Calculated properties

Task: estimate the PET-MAD-S 1.6 (machine-learned potential) result for Cd8SSe3Te4 (C2/m, monoclinic).
Answer: Voigt–Reuss–Hill shear modulus 26.94 GPa and VRH-averaged elastic modulus E 69.98 GPa

Q: What does PET-OMAD-S (machine-learned potential) give for zincblende CdSe?
A: The Voigt–Reuss–Hill shear modulus is 14.28 GPa, the VRH-averaged elastic modulus E is 39.20 GPa, the stiffness matrix element C11 is 61.79 GPa, the stiffness matrix element C12 is 45.74 GPa, the stiffness matrix element C44 is 21.01 GPa and the Poisson's ratio (Hill) is 0.372.
Experimentally, CdSe (F-43m) has a Young's modulus of 53 GPa (film, on GaSb (211)B substrate, nanoindentation). Experimentally, CdSe (P63mc) has a shear modulus of 15.3 GPa and a Poisson's ratio of 0.37.

Q: What does EAM (force field) give for intermetallic Fe2PtCo (I4/mmm, tetragonal)?
A: The Voigt–Reuss–Hill shear modulus is 42.96 GPa, the VRH-averaged elastic modulus E is 119.2 GPa, the stiffness matrix element C11 is 192.4 GPa, the stiffness matrix element C12 is 165.4 GPa, the stiffness matrix element C13 is 167.0 GPa and the stiffness matrix element C33 is 199.6 GPa.

Q: What does PET-OMat-S (machine-learned potential) give for titanium niobium silicide (Ti3NbSi8) (Cm, monoclinic)?
A: The Voigt–Reuss–Hill shear modulus is 90.54 GPa and the VRH-averaged elastic modulus E is 222.3 GPa.